Relaxed structures from a DFT study of the step Hf(NEtMe)4 → Hf(NEtMe)3* + NEtMe* on bare Ge(100), with buckled dimers (p(2×2))

They can include metastable forms, forms that only their symmetry keeps from distorting, and reference structures, such as a clean host or a free molecule. Many lattices were held, and may come from another functional. Learned potentials proposed many of the starting structures, and made any amorphous part.

A slab (12 C, 56 Ge, 48 H, 1 Hf and 4 N atoms), relaxed in r2SCAN+rVV10 with the first 32 atoms held:
121
Lattice="11.3135 0 0 0 11.3135 0 0 0 25" pbc="T T F"
H 3.683 0.842 4.757
H 9.322 0.855 4.75
H 4.815 1.974 4.757
H 10.459 1.992 4.75
H 0.855 3.665 4.75
H 6.498 3.683 4.757
H 1.992 4.802 4.75
H 7.63 4.815 4.757
H 3.665 6.511 4.75
H 9.34 6.498 4.757
H 4.802 7.648 4.75
H 10.472 7.63 4.757
H 0.842 9.34 4.757
H 6.511 9.322 4.75
H 1.974 10.472 4.757
H 7.648 10.459 4.75
Ge 2.828 0 5.688
Ge 8.485 0 5.688
Ge 0 2.828 5.688
Ge 5.657 2.828 5.688
Ge 2.828 5.657 5.688
Ge 8.485 5.657 5.688
Ge 0 8.485 5.688
Ge 5.657 8.485 5.688
Ge 1.414 1.414 7.102
Ge 7.071 1.414 7.102
Ge 4.243 4.243 7.102
Ge 9.899 4.243 7.102
Ge 1.414 7.071 7.102
Ge 7.071 7.071 7.102
Ge 4.243 9.899 7.102
Ge 9.899 9.899 7.102
Ge 0 0.009 8.516
Ge 8.538 2.793 8.517
Ge 2.777 2.866 8.515
Ge 11.309 5.65 8.512
Ge 5.644 5.679 8.504
Ge 2.865 8.46 8.523
Ge 8.449 8.515 8.525
Ge 5.674 11.282 8.505
Ge 4.212 1.396 9.808
Ge 7.107 4.257 9.816
Ge 9.876 7.075 9.868
Ge 1.421 9.888 9.869
Ge 9.938 1.393 10.027
Ge 1.372 4.262 10.017
Ge 4.265 7.065 10.016
Ge 7.056 9.91 10.035
Ge 5.666 2.816 11.091
Ge 0.021 8.456 11.238
Ge 8.469 5.656 11.266
Ge 2.856 11.293 11.259
Ge 2.782 5.693 11.439
Ge 11.31 2.83 11.533
Ge 5.679 8.46 11.516
Ge 8.532 11.291 11.481
Ge 4.252 4.09 12.58
Ge 7.037 1.571 12.67
Ge 9.812 4.348 12.849
Ge 1.359 7.172 12.83
Ge 9.878 9.693 12.84
Ge 4.082 9.842 12.838
Ge 1.568 1.399 12.873
Ge 7.287 7.104 12.868
Ge 0.711 10.551 13.651
Ge 5.135 0.544 13.819
Ge 6.087 5.127 13.802
Ge 10.762 6.246 14.115
Ge 3.431 2.404 14.203
Ge 7.96 3.338 14.194
Ge 2.38 8.856 14.407
Ge 8.952 8.051 14.525
H 8.208 0.109 14.756
H 0.699 3.742 15.07
H 3.238 4.949 15.08
H 3.816 6.606 15.321
H 6.055 7.719 15.57
Hf 5.831 2.853 15.713
N 5.273 5.076 15.672
N 0.16 5.649 15.743
C 3.885 5.578 15.69
C 8.088 0.149 15.842
N 5.555 0.563 15.796
C 0.354 4.238 15.982
H 6.521 10.011 15.975
H 3.454 0.517 16.148
H 8.356 1.152 16.18
H 10.765 3.7 16.324
H 4.266 10.266 16.32
H 8.803 10.752 16.266
C 6.7 11.053 16.278
C 4.368 0.03 16.498
H 7.145 5.563 16.486
C 5.939 7.347 16.592
H 11.29 7.515 16.627
H 1.136 4.089 16.744
H 3.497 5.565 16.716
C 6.097 5.836 16.653
C 0.003 6.461 16.931
H 4.968 7.675 16.969
H 9.176 6.285 17.18
H 6.72 7.812 17.199
H 8.447 3.26 17.284
H 3.731 2.484 17.438
H 6.653 11.074 17.377
H 4.466 0.192 17.578
N 6.406 2.896 17.648
H 0.906 6.345 17.556
H 5.838 5.48 17.66
C 10.085 6.145 17.775
C 7.77 3.066 18.118
H 10.104 5.114 18.139
H 3.907 4.063 18.211
C 4.043 2.99 18.363
H 8.129 2.17 18.648
H 10.028 6.807 18.646
C 5.481 2.679 18.75
H 7.839 3.916 18.815
H 5.565 1.644 19.126
H 3.347 2.667 19.14
H 5.768 3.326 19.595

A slab (12 C, 56 Ge, 48 H, 1 Hf and 4 N atoms), relaxed in rev-vdW-DF2 with the first 32 atoms held:
121
Lattice="11.3135 0 0 0 11.3135 0 0 0 25" pbc="T T F"
H 3.683 0.842 4.757
H 9.322 0.855 4.75
H 4.815 1.974 4.757
H 10.459 1.992 4.75
H 0.855 3.665 4.75
H 6.498 3.683 4.757
H 1.992 4.802 4.75
H 7.63 4.815 4.757
H 3.665 6.511 4.75
H 9.34 6.498 4.757
H 4.802 7.648 4.75
H 10.472 7.63 4.757
H 0.842 9.34 4.757
H 6.511 9.322 4.75
H 1.974 10.472 4.757
H 7.648 10.459 4.75
Ge 2.828 0 5.688
Ge 8.485 0 5.688
Ge 0 2.828 5.688
Ge 5.657 2.828 5.688
Ge 2.828 5.657 5.688
Ge 8.485 5.657 5.688
Ge 0 8.485 5.688
Ge 5.657 8.485 5.688
Ge 1.414 1.414 7.102
Ge 7.071 1.414 7.102
Ge 4.243 4.243 7.102
Ge 9.899 4.243 7.102
Ge 1.414 7.071 7.102
Ge 7.071 7.071 7.102
Ge 4.243 9.899 7.102
Ge 9.899 9.899 7.102
Ge 5.642 5.681 8.543
Ge 11.303 5.654 8.55
Ge 5.672 11.282 8.546
Ge 0.001 0.009 8.554
Ge 8.539 2.793 8.561
Ge 2.775 2.868 8.559
Ge 2.866 8.459 8.567
Ge 8.445 8.521 8.569
Ge 4.208 1.39 9.893
Ge 7.105 4.262 9.897
Ge 9.872 7.077 9.951
Ge 1.419 9.89 9.952
Ge 9.94 1.39 10.101
Ge 1.37 4.27 10.087
Ge 4.268 7.064 10.095
Ge 7.051 9.915 10.114
Ge 5.67 2.813 11.213
Ge 8.46 5.663 11.394
Ge 0.026 8.451 11.361
Ge 2.853 11.287 11.392
Ge 0.001 2.83 11.634
Ge 2.78 5.696 11.552
Ge 5.683 8.457 11.633
Ge 8.534 11.291 11.591
Ge 4.233 4.072 12.736
Ge 7.056 1.583 12.832
Ge 1.562 1.409 13.029
Ge 9.825 4.349 12.992
Ge 7.298 7.129 13.044
Ge 1.376 7.173 12.997
Ge 9.855 9.677 12.984
Ge 4.071 9.813 13.003
Ge 0.708 10.538 13.832
Ge 5.133 0.543 13.98
Ge 6.086 5.123 13.972
Ge 10.764 6.245 14.299
Ge 3.411 2.411 14.414
Ge 7.995 3.334 14.402
Ge 2.403 8.821 14.658
Ge 8.951 8.071 14.759
H 8.213 0.079 14.912
H 0.663 3.699 15.25
H 3.229 4.938 15.255
H 3.795 6.605 15.545
H 6.055 7.73 15.779
Hf 5.843 2.845 15.887
N 5.264 5.067 15.872
N 0.151 5.62 15.938
C 3.872 5.56 15.893
C 8.101 0.126 16.007
N 5.562 0.549 15.984
C 0.334 4.204 16.174
H 6.525 9.985 16.153
H 3.452 0.521 16.343
H 8.378 1.138 16.339
H 8.825 10.725 16.435
H 10.736 3.669 16.531
H 4.253 10.244 16.486
C 6.71 11.034 16.459
C 4.369 0.014 16.682
H 7.151 5.558 16.677
C 5.93 7.344 16.805
H 0.04 7.506 16.817
H 1.129 4.042 16.934
H 3.468 5.518 16.924
C 6.093 5.828 16.854
C 0.031 6.444 17.127
H 4.946 7.668 17.18
H 9.188 6.354 17.398
H 6.708 7.81 17.433
H 8.484 3.222 17.466
H 3.738 2.508 17.62
H 6.675 11.051 17.568
H 4.471 0.154 17.775
N 6.43 2.879 17.836
H 0.942 6.3 17.753
H 5.843 5.463 17.87
C 10.104 6.178 17.988
C 7.802 3.013 18.305
H 10.086 5.14 18.356
H 3.919 4.066 18.463
C 4.058 2.979 18.57
H 8.153 2.088 18.811
C 5.503 2.648 18.94
H 10.084 6.849 18.864
H 7.89 3.845 19.036
H 5.58 1.597 19.299
H 3.361 2.621 19.345
H 5.802 3.279 19.805

A slab (12 C, 56 Ge, 48 H, 1 Hf and 4 N atoms), relaxed in PBEsol with the first 32 atoms held:
121
Lattice="11.3135 0 0 0 11.3135 0 0 0 25" pbc="T T F"
H 3.683 0.842 4.757
H 9.322 0.855 4.75
H 4.815 1.974 4.757
H 10.459 1.992 4.75
H 0.855 3.665 4.75
H 6.498 3.683 4.757
H 1.992 4.802 4.75
H 7.63 4.815 4.757
H 3.665 6.511 4.75
H 9.34 6.498 4.757
H 4.802 7.648 4.75
H 10.472 7.63 4.757
H 0.842 9.34 4.757
H 6.511 9.322 4.75
H 1.974 10.472 4.757
H 7.648 10.459 4.75
Ge 2.828 0 5.688
Ge 8.485 0 5.688
Ge 0 2.828 5.688
Ge 5.657 2.828 5.688
Ge 2.828 5.657 5.688
Ge 8.485 5.657 5.688
Ge 0 8.485 5.688
Ge 5.657 8.485 5.688
Ge 1.414 1.414 7.102
Ge 7.071 1.414 7.102
Ge 4.243 4.243 7.102
Ge 9.899 4.243 7.102
Ge 1.414 7.071 7.102
Ge 7.071 7.071 7.102
Ge 4.243 9.899 7.102
Ge 9.899 9.899 7.102
Ge 0 0.002 8.531
Ge 8.538 2.791 8.526
Ge 2.781 2.867 8.524
Ge -0.001 5.649 8.521
Ge 5.634 5.684 8.513
Ge 2.864 8.46 8.536
Ge 8.451 8.519 8.536
Ge 5.675 11.282 8.519
Ge 4.207 1.393 9.835
Ge 7.086 4.246 9.825
Ge 9.883 7.078 9.887
Ge 1.415 9.873 9.907
Ge 9.937 1.392 10.045
Ge 1.387 4.268 10.033
Ge 4.259 7.067 10.043
Ge 7.057 9.909 10.057
Ge 5.66 2.812 11.142
Ge 8.446 5.66 11.262
Ge 0.035 8.425 11.304
Ge 2.841 11.298 11.301
Ge 0.017 2.825 11.539
Ge 2.783 5.699 11.49
Ge 5.679 8.46 11.547
Ge 8.532 11.29 11.512
Ge 7.041 1.573 12.732
Ge 4.257 4.095 12.651
Ge 9.816 4.35 12.813
Ge 1.58 1.422 12.931
Ge 1.363 7.14 12.942
Ge 7.303 7.113 12.899
Ge 9.88 9.691 12.871
Ge 4.073 9.84 12.874
Ge 0.736 10.54 13.669
Ge 6.146 5.105 13.846
Ge 5.1 0.566 13.868
Ge 10.663 6.237 14.15
Ge 8.037 3.336 14.223
Ge 3.414 2.444 14.305
Ge 2.405 8.851 14.484
Ge 8.938 8.078 14.571
H 8.073 11.243 14.716
H 11.248 3.571 15.155
H 3.386 4.961 15.172
H 3.965 6.611 15.551
Hf 5.927 2.811 15.712
H 6.226 7.686 15.694
C 8.006 0.047 15.813
N 5.417 5.039 15.754
C 4.045 5.544 15.837
N 5.512 0.55 15.854
H 1.385 4.294 15.909
N 10.934 5.522 15.867
C 0.271 4.238 15.97
H 8.315 1.077 16.066
H 6.399 9.961 16.098
H 3.414 0.625 16.21
H 4.131 10.302 16.317
H 8.738 10.659 16.25
C 6.631 11.021 16.334
C 4.306 0.062 16.538
H 7.346 5.495 16.465
H 10.92 7.459 16.622
C 6.299 5.761 16.707
C 6.135 7.269 16.713
H 0.02 3.734 16.925
H 3.658 5.44 16.871
C 0.015 6.466 16.897
H 1.125 6.588 16.929
H 5.168 7.587 17.136
H 8.686 3.198 17.172
H 6.94 7.72 17.317
H 3.966 2.526 17.439
H 6.63 11.1 17.443
H 4.415 0.174 17.635
N 6.659 2.81 17.601
H 6.104 5.358 17.722
C 8.038 2.934 18.024
H 9.72 6.012 18.28
C 10.82 6.09 18.282
C 4.334 2.938 18.406
H 4.23 4.034 18.356
H 8.42 1.989 18.469
H 11.229 5.124 18.623
C 5.769 2.543 18.717
H 8.145 3.726 18.797
H 5.822 1.471 19.019
H 11.115 6.854 19.022
H 3.636 2.563 19.174
H 6.116 3.115 19.607
